## Sc-doped m-HfO2 (P21/c), 6.25 cat% Sc, with 1.56% compensating O vacancies, coherent with the (001) plane of the polar phase at 0% biaxial strain, in its own most stable orientation, one SQS supercell (Hf30Sc2O63)
r²SCAN results
remark: not checked against measurements
mean static relative permittivity at constant strain: 17.5
static relative permittivity perpendicular to the film plane, strain held fixed, long axis along the normal and twofold axis lying in the plane: 15.0
one third of the trace of the optical dielectric tensor: 4.54
minimum principal value of the static relative permittivity tensor at fixed strain: 14.6
median principal value of the static relative permittivity tensor, constant strain: 18.8
highest principal static k value at fixed strain: 19.0

## coherent, periodic (001) multilayer of perovskite-phase SrTiO3 and BaTiO3, 3 and 1 cation planes in turn, stress-free, space group Pc, pseudocubic axes a ≤ b, single domain at 0 K and fixed strain
LDA results
remark: the same calculation in r2SCAN+rVV10 missed its lab check; a very soft mode makes the permittivity uncertain normal to the layers; functionals disagree over twofold along one direction; the cell is polar, so this may be a frozen ferroelectric's response; its symmetry isn't settled; omits the quantum motion that keeps real SrTiO3 non-polar
isotropic average of the static dielectric tensor: 432
static k value (out of plane): 620
total (electronic + ionic) dielectric constant along a: 339
static dielectric constant along b: 339
static relative permittivity along the c axis: 620

## Yb-doped m-ZrO2 (P21/c), 18.8 cat% Yb, with 4.69% compensating O vacancies, cell and ions relaxed to zero stress, single Zr26Yb6O61 SQS cell
GGA-PBEsol results
remark: the monoclinic phase is strongly distorted
mean static relative permittivity at constant strain: 20.3
minimum principal value of the static relative permittivity tensor at fixed strain: 18.1
median principal value of the static relative permittivity tensor, constant strain: 20.7
highest principal static k value at fixed strain: 21.9

## tetragonal (P42/nmc) ZrO2 with N on 3.12% of the anion sites and compensating vacancies on 1.56% of the O sites, clamped to the polar phase's (001) plane at 0% biaxial strain, in its own lowest orientation, Zr32O61N2 cell
r²SCAN results
remark: the same calculation in r2SCAN+rVV10 missed its lab check
mean static relative permittivity at constant strain: 52.0
static relative permittivity perpendicular to the film plane, strain held fixed, 4-fold axis lying in the plane: 67.6
minimum principal value of the static relative permittivity tensor at fixed strain: 19.4
median principal value of the static relative permittivity tensor, constant strain: 60.6
highest principal static k value at fixed strain: 75.9

## polar orthorhombic (Pca21) HfO2 with Ba on 3.12% of the cation sites and compensating vacancies on 1.56% of the O sites, (111) film at +1% biaxial strain, one quasi-random Hf31BaO63 cell
r2SCAN+rVV10 results
remark: not checked against measurements
mean static relative permittivity at constant strain: 22.1
out-of-plane static dielectric constant at fixed strain: 21.4
one third of the trace of the optical dielectric tensor: 4.70
εa at fixed strain (static, long axis): 19.8
constant-strain static dielectric constant, b-axis component: 23.4
clamped static relative permittivity along the polar axis c: 23.2

## SrTiO3 perovskite (1 Sc replacing Ti, 1 H interstitial, 4-f.u. cell), most stable configuration found, fully relaxed, P1 symmetry, pseudocubic a ≤ b ≤ c, clamped single-domain values at 0 K
GGA-PBEsol results
remark: the same calculation in r2SCAN+rVV10 missed its lab check; a very soft mode makes the permittivity uncertain along one axis; functionals disagree over twofold along one direction; the cell is polar, so this may be a frozen ferroelectric's response; omits the quantum motion that keeps real SrTiO3 non-polar
isotropic average of the static dielectric tensor: 150
total (electronic + ionic) dielectric constant along a: 68.1
static dielectric constant along b: 346
static relative permittivity along the c axis: 35.7

## polar orthorhombic (Pca21) ZrO2 with Gd on 6.25% of the cation sites, Ce on 3.12% of the cation sites and compensating vacancies on 1.56% of the O sites, stress-free, one quasi-random Zr29Gd2CeO63 cell
LDA results
mean static relative permittivity at constant strain: 26.4
εa at fixed strain (static, long axis): 22.0
constant-strain static dielectric constant, b-axis component: 27.4
clamped static relative permittivity along the polar axis c: 29.7

## Sr2TiO4 in the Ruddlesden-Popper structure, (001)-oriented film under +0.5% biaxial strain, space group I4/mmm, axes of the ideal Ruddlesden-Popper cell with a ≤ b, single domain, 0 K, constant strain
LDA results
remark: the same calculation in r2SCAN+rVV10 missed its lab check
isotropic average of the static dielectric tensor: 61.6
static dielectric constant perpendicular to the film: 18.0
total (electronic + ionic) dielectric constant along a: 83.4
static dielectric constant along b: 83.4
static relative permittivity along the c axis: 18.0

## monoclinic (P21/c) Hf0.5Zr0.5O2 with Ce on 6.25% of the cation sites, clamped to the polar phase's (111) plane at +3% biaxial strain, in its own lowest orientation, one quasi-random Hf15Zr15Ce2O64 cell
GGA-PBEsol results
remark: not checked against measurements
mean static relative permittivity at constant strain: 22.0
static permittivity normal to the film at fixed strain, with its long axis at about 55° to the film's normal, its twofold axis at about 55° to the film's normal and the normal within its obtuse angle: 22.2
one third of the trace of the optical dielectric tensor: 5.43
minimum principal value of the static relative permittivity tensor at fixed strain: 18.1
median principal value of the static relative permittivity tensor, constant strain: 23.0
highest principal static k value at fixed strain: 24.9

## P21/c monoclinic HfO2 with cation-site Sc (12.5%) and anion-site F (6.25%), cell and ions relaxed to zero stress, single Hf28Sc4O60F4 SQS cell
HSE results
mean static relative permittivity at constant strain: 16.3
minimum principal value of the static relative permittivity tensor at fixed strain: 14.2
median principal value of the static relative permittivity tensor, constant strain: 16.9
highest principal static k value at fixed strain: 17.8

## perovskite SrTiO3 with 3 La for Sr and 3 Al for Ti in 8 formula units, one quasi-random cell, stress-free, space group P1, pseudocubic axes a ≤ b ≤ c, single domain at 0 K and fixed strain
r2SCAN+rVV10 with PBEsol's Born charges and ε∞ results
remark: this method missed its lab check; omits the quantum motion that keeps real SrTiO3 non-polar
isotropic average of the static dielectric tensor: 79.1
total (electronic + ionic) dielectric constant along a: 81.3
static dielectric constant along b: 113
static relative permittivity along the c axis: 43.1

## tetragonal (P42/nmc) ZrO2 with Mg on 9.38% of the cation sites and compensating vacancies on 4.69% of the O sites, stress-free, one quasi-random Zr29Mg3O61 cell
HSE results
remark: the same calculation in r2SCAN+rVV10 missed its lab check; the tetragonal cell is distorted, and is tetragonal only on average
mean static relative permittivity at constant strain: 34.3
minimum principal value of the static relative permittivity tensor at fixed strain: 23.3
median principal value of the static relative permittivity tensor, constant strain: 34.2
highest principal static k value at fixed strain: 45.3

## anatase cell of 8 TiO2 units in which scandium replaces 2 of the titanium atoms and fluorine replaces 2 of the oxygen atoms, space group C2/m, lowest-energy configuration sampled, fully relaxed at zero pressure, a ≤ b in the parent anatase frame, single domain, strain held fixed, 0 K
GGA-PBEsol results
remark: the same calculation in r2SCAN+rVV10 missed its lab check
isotropic average of the static dielectric tensor: 34.0
total (electronic + ionic) dielectric constant along a: 40.0
static dielectric constant along b: 43.8
static relative permittivity along the c axis: 18.1

## monoclinic (P21/c) ZrO2 with Ce on 12.5% of the cation sites, clamped to the polar phase's (001) plane at -2% biaxial strain, in its own lowest orientation, one quasi-random Zr28Ce4O64 cell
r²SCAN results
remark: not checked against measurements; the monoclinic phase is strongly distorted
mean static relative permittivity at constant strain: 22.2
static relative permittivity perpendicular to the film plane, strain held fixed, long axis along the normal and twofold axis lying in the plane: 19.7
one third of the trace of the optical dielectric tensor: 5.08
minimum principal value of the static relative permittivity tensor at fixed strain: 19.4
median principal value of the static relative permittivity tensor, constant strain: 21.1
highest principal static k value at fixed strain: 26.1

## HfO2 with the tetragonal P42/nmc structure, +3% biaxial strain relative to the polar phase's (011) plane, lowest-energy orientation for this phase
LDA results
remark: the same calculation in r2SCAN+rVV10 missed its lab check; the tetragonal cell is distorted, and is tetragonal only on average
mean static relative permittivity at constant strain: 24.6
static relative permittivity perpendicular to the film plane, strain held fixed, 4-fold axis lying in the plane: 29.7
minimum principal value of the static relative permittivity tensor at fixed strain: 19.0
median principal value of the static relative permittivity tensor, constant strain: 24.9
highest principal static k value at fixed strain: 29.7

## (La, Ta)-codoped t-HfO2 (P42/nmc) with dopants on 12.5% and 12.5% of cation sites, respectively, cell and ions relaxed to zero stress, single Hf24La4Ta4O64 SQS cell
r²SCAN results
remark: the same calculation in r2SCAN+rVV10 missed its lab check; the tetragonal cell is distorted, and is tetragonal only on average
mean static relative permittivity at constant strain: 40.9
minimum principal value of the static relative permittivity tensor at fixed strain: 21.8
median principal value of the static relative permittivity tensor, constant strain: 41.0
highest principal static k value at fixed strain: 60.0